Simulation summary

transition-state theory on rev-vdW-DF2//r2SCAN+rVV10 (no better than guessing on published processes) gives the initial uptake of RuO4 after the inhibitor hexafluoroacetylacetone (enol) (100 Pa; a layer with a one-molecule gap in each cell wherever it stays) on pristine Ru(0001) against a methylated amorphous SiO2 model of SiOCH bearing 2.8 Si-CH3 and 1.4 OH groups per nm² (precursor gas at 10 Pa) (remark: this method missed its lab check on sticking probabilities; first steps on ideal surfaces, not a film's selectivity; one patch of a glass that a learned potential made; the slab may have a lower form; this approach missed its lab check on selectivity; uptake on Ru(0001) may be too high; uptake on SiOCH may be too low) a lg of the substrate-to-substrate uptake rate ratio, Ru(0001) divided by SiOCH, T = 150 °C of 13.8, a lg of the substrate-to-substrate uptake rate ratio, Ru(0001) divided by SiOCH, T = 250 °C of 11.9 and a lg of the substrate-to-substrate uptake rate ratio, Ru(0001) divided by SiOCH, T = 350 °C of 10.6.